First-principles data

With r2SCAN+rVV10, we obtain for the reaction N-H* + VCl4 → N-VCl3* + HCl (first ligand exchange) on β-Si3N4(0001) with 6.0 NH2 and 6.0 NH per nm² (1.50 nm² cell) (remark: this method missed its lab check on barriers; a lower path may exist) an activation barrier (from the adsorbed state) of 1.02 eV, a transition-state energy (relative to the separated reactants) of 0.01 eV and an overall barrier (largest rise from any state to a later one, desorption included) of 1.02 eV. Calculations on an ordered monolayer of the alcohol C4H10O (R-OH → RO* + ½ H2, R = butyl) on clean Ir(111) single-crystal surface (5.24 × 10¹⁴ molecules/cm², 1 per cell) with rev-vdW-DF2 (remark: this kind of calculation missed its lab check) yield a monolayer thickness (from the uncoated surface's top atom to the molecules', not counting H) of 6.1 Å. With r2SCAN+rVV10, we obtain for an individual Fe adatom at the Cu(111) B-step with triangular microfacets (remark: this method missed its lab check on barriers) a hopping barrier on the upper terrace of 0.051 eV, a hopping barrier along the step's foot of 0.433 eV, a barrier for descending the step by a hop, from its upper edge of 0.680 eV, a Ehrlich-Schwoebel barrier by a hop (descent saddle less terrace saddle) of 0.645 eV, a barrier for descending the step by exchange, from its upper edge of 0.159 eV and a Ehrlich-Schwoebel barrier by exchange (descent saddle less terrace saddle) of 0.124 eV. Calculations on gaseous CuCl(NCMe) (name: (acetonitrile)chlorocopper) with r2SCAN-D4//ωB97X-D3(BJ) (remark: not checked against measurements; the ion may have a lower form) yield an adiabatic electron affinity (the anion is rearranged) of 0.63 eV.